Simulation summary

compound & case & functional & remark & result \\
\hline
a-SiO$_2$/a-InGaZnO$_4$ stack (model 2) & added F atom (bonded to 1 Ga at 1.86 Å and 1 Zn at 2.06 Å with an angle of 126°; 3.9 Å into the amorphous InGaZnO4 from the interface) at an O vacancy with added 2 F (charge 0; 2.9 Å into the amorphous InGaZnO4 from the interface) in a stack & HSE06 ΔSCF & atoms' shifts narrowly missed their lab check; one small model of the interface; includes a wider rearrangement of the stack & F 1s core level to amorphous InGaZnO$_4$ VBM energy separation (calibrated to one measured peak) 682.60 eV \\
clean RuAl(110) surface & F atom (in F4W; bonded to W; one of 2 alike) of reacted WF6 (split into F4W (on Al and Ru) and 2 × F (on Al and Ru)), adsorbed at a surface density of 1.00 × 10¹⁴ per cm² & RPBE ΔSCF on r2SCAN+rVV10 geometries & its lab check passed, but had no case like this; other products may be lower & F 1s core-electron binding energy (CEBE) from E$_F$ on a scale anchored to one measured line 684.68 eV \\
AlN(10-10), with one F on each top Al and one H on each top N & surface F atom (bonded to Al, and to Hf of the adsorbate; level with the adsorbate-free surface's top heavy atom; one of 2 alike) beside intact adsorbed HfCl4, adsorbed at a surface density of 1.08 × 10¹⁴ per cm² & PBEsol ΔSCF on r2SCAN+rVV10 geometries & its lab check passed, but had no case like this & F 1s BE (vs. E$_{vac}$ of the adsorbate-free surface, one-point calibration to experiment) 692.18 eV \\
OH-terminated m-ZrO$_2$($\bar{1}$11) (4.5 bridging OH nm⁻²) & F atom (bonded to Zr of the surface; accepting an H bond from O; one of 2 alike) of reacted ClF3 (split into ClF (on O) and 2 × F (on Zr)), adsorbed at a surface density of 0.75 × 10¹⁴ per cm² & PBEsol ΔSCF on r2SCAN+rVV10 geometries & its lab check passed, but had no case like this; other products may be lower & F 1s BE (vs. E$_{vac}$ of the adsorbate-free surface, one-point calibration to experiment) 688.62 eV \\
β-Si3N4(0001) with 6.0 NH2 and 6.0 NH per nm² & F atom (bonded to N of the surface) of reacted ClF3 (split into ClF2 (with no bond to the surface) and F (on N)), coverage 0.67 per nm² & HSE06 ΔSCF on r2SCAN+rVV10 geometries & its lab check passed, but had no case like this; other products may be lower; less sure, as electrons probably drifted into a level that the hole pulls down & F 1s BE (vs. E$_{vac}$ of the adsorbate-free surface, one-point calibration to experiment) 690.94 eV \\
gaseous bis(hexafluoroacetylacetonato)palladium (Pd(hfac)2) & F atom (bonded to C; one of 12 alike), isolated gas-phase molecule & PBEsol ΔSCF on r2SCAN+rVV10 geometries & its lab check passed, but lacked some of these elements & F 1s ionization potential (IP, relative to vacuum, aligned to one experimental line) 694.21 eV; F 1s XPS chemical shift referenced to the F atom bonded to H in the free HF molecule -0.10 eV \\
bare Si(100), with buckled dimers (p(2×2)) & F atom (bonded to Si of the surface; one of 3 alike) of reacted SF4 (split into FS (on Si) and 3 × F (on Si)), coverage 0.85 per nm² & PBEsol ΔSCF on r2SCAN+rVV10 geometries & its lab check passed, but had no case like this; other products may be lower & F 1s BE (vs. E$_{vac}$ of the adsorbate-free surface, one-point calibration to experiment) 690.32 eV \\
clean monoclinic HfO$_2$($\bar{1}$11) surface & F atom (bonded to C, and to Hf of the surface) of intact adsorbed hexafluoroacetylacetone (enol), adsorbed at a surface density of 0.76 × 10¹⁴ per cm² & HSE06 ΔSCF on r2SCAN+rVV10 geometries & its lab check passed, but had no case like this; at best metastable, as a reacted form is lower & F 1s BE (vs. E$_{vac}$ of the adsorbate-free surface, one-point calibration to experiment) 692.96 eV \\
amorphous SiO$_2$ with 4.1 Si-CH$_3$ groups/nm² & F atom (bonded to Si of the surface) of reacted ClF3 (split into ClF (with no bond to the surface), CH3F (with CH3 from the slab, with no bond to the surface) and F (on Si)), adsorbed at a surface density of 0.69 × 10¹⁴ per cm² & PBEsol ΔSCF on r2SCAN+rVV10 geometries & its lab check passed, but had no case like this; one small patch, and a learned potential made the glass; other products may be lower & F 1s BE (vs. E$_{vac}$ of the adsorbate-free surface, one-point calibration to experiment) 692.21 eV \\
clean (111) surface of iridium & F atom (in FN; bonded to N) of reacted NF3 (split into FN (on Ir) and 2 × F (on Ir)), adsorbed at a surface density of 0.98 × 10¹⁴ per cm² & RPBE ΔSCF on r2SCAN+rVV10 geometries & its lab check passed, but had no case like this; other products may be lower & F 1s core-electron binding energy (CEBE) from E$_F$ on a scale anchored to one measured line 684.07 eV \\
gaseous iodine pentafluoride (IF5) & F atom (bonded to I; F-I 1.83 Å), isolated molecule & RPBE ΔSCF on r2SCAN+rVV10 geometries & - & F 1s ionization potential (IP, relative to vacuum, aligned to one experimental line) 693.60 eV; F 1s XPS chemical shift referenced to the F atom bonded to H in the free HF molecule -0.71 eV \\
a-HfO$_2$ on monolayer WSe$_2$ & added F atom (bonded to 1 Hf at 1.91 Å; 1.3 Å into the amorphous HfO2 from the interface) at an O dangling bond (backed by one Hf) with F in place of the O (charge 0; 1.3 Å into the amorphous HfO2 from the interface) in a stack & r2SCAN ΔSCF on HSE06+D3(BJ) geometries & atoms' shifts narrowly missed their lab check; one small model of the interface & core-level F 1s binding energy (from the valence band maximum of monolayer WSe2, calibrated to one measured line) 683.46 eV \\
Si0.5Ge0.5(100)-(2×1), with one H on each dimer atom & F atom (in CF2; bonded to C; one of 2 alike) of reacted CF2 (inserted into a surface Ge-Si bond), coverage 0.82 per nm² & PBEsol ΔSCF on r2SCAN+rVV10 geometries & one random arrangement of the alloy; other products may be lower & F 1s BE (vs. E$_{vac}$ of the adsorbate-free surface, one-point calibration to experiment) 690.74 eV \\
amorphous Al2O3 with 7.2 F per nm² & surface F atom (bonded to 2 Al; 0.2 Å above the adsorbate-free surface's top heavy atom) beside intact adsorbed SiF4, coverage 0.90 per nm² & r2SCAN ΔSCF on r2SCAN+rVV10 geometries & its lab check passed, but had no case like this; one small patch, and a learned potential made the glass; the surface is metastable, as it has a lower form; at best metastable, as a reacted form is lower; a bond of the surface opens & F 1s BE (vs. E$_{vac}$ of the adsorbate-free surface, one-point calibration to experiment) 692.98 eV \\
bare amorphous InGaZnO4 & F atom (bonded to W, and to Ga of the surface) of intact adsorbed WF6, coverage 0.86 per nm² & HSE06 ΔSCF on r2SCAN+rVV10 geometries & its lab check passed, but had no case like this; one small patch, and a learned potential made the glass; partly dissociated, with a bond stretched by over 18%; a bond of the surface opens & F 1s BE (vs. E$_{vac}$ of the adsorbate-free surface, one-point calibration to experiment) 691.61 eV \\
amorphous Al2O3 on β-Ga2O3(-201) & added F atom (bonded to 2 Al at 1.83 to 1.85 Å with an angle of 131°; 0.9 Å into the amorphous Al2O3 from the interface) at an O vacancy with added F (charge +1; 0.9 Å into the amorphous Al2O3 from the interface) in a stack & r2SCAN ΔSCF on HSE06 geometries & atoms' shifts narrowly missed their lab check; one small model of the interface; the glass has partly ordered & core-level F 1s binding energy (from the valence band maximum of β-Ga2O3, calibrated to one measured line) 685.78 eV \\
Mo(110)-(2×1) with 0.5 ML of O in threefold hollow sites & F atom (bonded to 3 Mo of the surface) of adsorbed atomic F, adsorbed at a surface density of 0.89 × 10¹⁴ per cm² & r2SCAN ΔSCF on r2SCAN+rVV10 geometries & its lab check passed, but had no case like this & F 1s core-electron binding energy (CEBE) from E$_F$ on a scale anchored to one measured line 684.35 eV \\
bare Cu(111) & F atom (bonded to Ge, and to Cu of the surface; F-Ge 1.97 Å, F-surface Cu 2.01 Å; one of 2 alike) of intact adsorbed GeF4, coverage 1.14 per nm² & r2SCAN ΔSCF on r2SCAN+rVV10 geometries & its lab check passed, but had no case like this; at best metastable, as a reacted form is lower & F 1s core-electron binding energy (CEBE) from E$_F$ on a scale anchored to one measured line 682.97 eV \\
bare TiSi$_2$ (001) substrate (C54 phase) & F atom (in F4Mo; bonded to Mo; one of 2 alike) of reacted MoF6 (split into F4Mo (on Si and Ti) and 2 × F (on Ti)), adsorbed at a surface density of 0.64 × 10¹⁴ per cm² & r2SCAN ΔSCF on r2SCAN+rVV10 geometries & its lab check passed, but had no case like this; the thin slab distorts; the surface is metastable, as it has a lower form; other products may be lower & F 1s core-electron binding energy (CEBE) from E$_F$ on a scale anchored to one measured line 683.74 eV \\
bare CoSi2(111), ending in a Si-Co-Si trilayer & F atom (bonded to C; one of 2 alike) of intact adsorbed CF2, coverage 0.91 per nm² & PBEsol ΔSCF on r2SCAN+rVV10 geometries & its lab check passed, but had no case like this; at best metastable, as a reacted form is lower & F 1s core-electron binding energy (CEBE) from E$_F$ on a scale anchored to one measured line 685.74 eV \\
bare, unpassivated NiSi(010) (space group No. 62, Pnma setting, b shortest) & F atom (in F5Mo; bonded to Mo, and to Ni of the surface) of reacted MoF6 (split into F4Mo (on Ni and Si) and 2 × F (on Si)), adsorbed at a surface density of 0.89 × 10¹⁴ per cm² & RPBE ΔSCF on r2SCAN+rVV10 geometries & its lab check passed, but had no case like this; the thin slab distorts; the surface is metastable, as it has a lower form; other products may be lower & F 1s core-electron binding energy (CEBE) from E$_F$ on a scale anchored to one measured line 683.98 eV \\
hydroxyl-terminated MgO(111) with 13.1 bridging OH groups per square nanometer & F atom (in C2F3O2; bonded to C; accepting an H bond from O; one of 3 alike) of the adsorbed product of the step OH* + CF3COOH → O2CCF3* + H2O, adsorbed at a surface density of 1.09 × 10¹⁴ per cm² & PBEsol ΔSCF on r2SCAN+rVV10 geometries & its lab check passed, but had no case like this; the product may have lower forms & F 1s BE (vs. E$_{vac}$ of the adsorbate-free surface, one-point calibration to experiment) 691.75 eV \\
gaseous aluminium trifluoride (AlF3) & F atom (bonded to Al; one of 3 alike), isolated molecule & HSE06 ΔSCF on r2SCAN+rVV10 geometries & its lab check passed, but lacked some of these elements & F 1s ionization potential (IP, relative to vacuum, aligned to one experimental line) 693.10 eV; F 1s XPS chemical shift referenced to the F atom bonded to H in the free HF molecule -1.21 eV \\
Ge(100)-p(2×2) (clean, buckled dimers) & F atom (bonded to Ge of the surface) of reacted NF3 (split into F2N (on Ge) and F (on Ge)), adsorbed at a surface density of 0.78 × 10¹⁴ per cm² & r2SCAN ΔSCF on r2SCAN+rVV10 geometries & other products may be lower & F 1s BE (vs. E$_{vac}$ of the adsorbate-free surface, one-point calibration to experiment) 688.90 eV \\
clean (111) surface of rhodium & F atom (bonded to 3 Rh of the surface; one of 2 alike) of reacted ClF3 (split into Cl (on Rh) and 3 × F (on Rh)), adsorbed at a surface density of 1.01 × 10¹⁴ per cm² & PBEsol ΔSCF on r2SCAN+rVV10 geometries & its lab check passed, but had no case like this; other products may be lower & F 1s core-electron binding energy (CEBE) from E$_F$ on a scale anchored to one measured line 682.79 eV \\
bare W(110) & F atom (bonded to W of the surface) of reacted hexafluorobutadiene (split into 3 × F (on W) and C4F3 (on W)), coverage 0.88 per nm² & RPBE ΔSCF on r2SCAN+rVV10 geometries & its lab check passed, but had no case like this; other products may be lower & F 1s core-electron binding energy (CEBE) from E$_F$ on a scale anchored to one measured line 683.76 eV \\
gaseous boron trifluoride (BF3) & F atom (bonded to B; one of 3 alike), isolated gas-phase molecule & HSE06 ΔSCF on r2SCAN+rVV10 geometries & - & F 1s ionization potential (IP, relative to vacuum, aligned to one experimental line) 694.81 eV; F 1s XPS chemical shift referenced to the F atom bonded to H in the free HF molecule 0.50 eV \\
bare cubic TaN(100), distorted & F atom (bonded to Ta of the surface; one of 2 alike) of reacted octafluorocyclobutane (split into C4F6 (on Ta) and 2 × F (on Ta)), coverage 0.65 per nm² & PBEsol ΔSCF on r2SCAN+rVV10 geometries & its lab check passed, but had no case like this; the thin slab distorts; the surface is metastable, as it has a lower form; the slab is probably too thin, so it may be 0.4 eV off; other products may be lower & F 1s core-electron binding energy (CEBE) from E$_F$ on a scale anchored to one measured line 684.37 eV \\